HSE06-D3(BJ)//r²SCAN+rVV10 with a CCSD(T) cluster correction run on α-cristobalite SiO₂(101) surface with a coverage of 4.9 F/nm², etch step (*O)2SiF2 + FNO(g) → (*O)SiF3 + *ONO (FNO breaking the Si-O back bond; once the site has reacted with 1 HF), 1.63 nm² surface cell (remark: not checked against measurements) finished: adsorption energy before reaction (negative if bound) = -0.15 eV, reaction energy (from the separated reactants to the product) = -0.15 eV
RPBE//r²SCAN+rVV10 run on otherwise H-covered Si(001)-2×1, with one Sn atom in the nearest like top site that isn't bonded to the site, reaction SiH2Cl2(g) → SiH2Cl* + Cl* (dissociative adsorption) at the two atoms of one dimer (bare Si and bare Si), 2.36 nm² cell (remark: not checked against measurements) finished: adsorption energy before reaction (negative if bound) = 0.12 eV, reaction energy (from the separated reactants to the product) = -1.65 eV
RPBE//r²SCAN+rVV10 run on bare GaAs(110), reaction Zn(CH3)2(g) → ZnCH3* + CH3* (dissociative adsorption; ZnCH3 goes to the As atom and CH3 to the Ga atom) at two top atoms that surface each other across a trough (bare Ga and bare As), 1.35 nm² surface cell (remark: not checked against measurements) finished: adsorption energy before reaction (negative if bound) = 0.24 eV, reaction energy (from the separated reactants to the product) = 0.03 eV
RPBE//r²SCAN+rVV10 run on Si(111) with a monolayer of H (one on each outermost Si atom), etch step (*Si)Si(OH)3 + HF(g) → *SiH + SiF(OH)3(g) (HF breaking the last Si-Si back bond), 1.15 nm² surface cell (remark: not checked against measurements) finished: adsorption energy before reaction (negative if bound) = -0.28 eV, reaction energy (from the separated reactants to the separated products) = -1.51 eV, reaction energy (from the separated reactants to the adsorbed products, before desorption) = -1.36 eV, desorption energy of the gaseous product = -0.14 eV
HSE06-D3(BJ)//r²SCAN+rVV10 run on otherwise H-saturated Si(001)(2×1), reaction C2H4(g) → C2H4* (addition to dangling bonds; one C atom bonds to each site) at the two atoms of one dimer (bare Ge and bare Ge), 2.36 nm² surface cell (remark: not checked against measurements) finished: adsorption energy before reaction (negative if bound) = -0.73 eV, reaction energy (from the separated reactants to the product) = -1.65 eV
r²SCAN+rVV10 run on fluorinated monoclinic ZrO2(-111), with 18.0 F per nm², ligand transfer F* + TiCl4 → Cl* + TiFCl3, which hands Cl to a top Zr atom (originally bonded to 5 F and 3 O), 1.33 nm² cell (remark: not checked against measurements; the starting site has a lower form; the surface is metastable, as it has a lower form) finished: adsorption energy before reaction (negative if bound) = -1.00 eV, reaction energy (from the separated reactants to the adsorbed products, before desorption) = -0.49 eV, reaction energy (from the separated reactants to the separated products, in the surface's lowest form found) = 0.19 eV
r²SCAN+rVV10 run on surface-fluorinated α-Al₂O₃(0001), 15.3 F nm⁻², ligand transfer F* + GeCl4 → Cl* + GeFCl3, which hands Cl to a top Al atom (originally bonded to 3 O and 3 F), 1.37 nm² surface cell (remark: not checked against measurements) finished: adsorption energy before reaction (negative if bound) = -0.30 eV, reaction energy (from the separated reactants to the separated products, in the surface's lowest form found) = 1.22 eV
HSE06-D3(BJ)//r²SCAN+rVV10 run on bare m-HfO₂(1̄11) surface, etch step CH2F2(g) → CH2F (on 1 Hf and 1 O) + F (on 1 Hf) (CH2F2 breaking its C-F bond), 1.31 nm² surface cell (remark: not checked against measurements) finished: adsorption energy before reaction (negative if bound) = -0.69 eV, reaction energy (from the separated reactants to the product) = -2.11 eV